Computed values

Q: What does r2SCAN meta-GGA give for LiRu3Al4 (P4/mmm, no. 123)?
A: The resistivity at 300 K is 15 μΩ cm.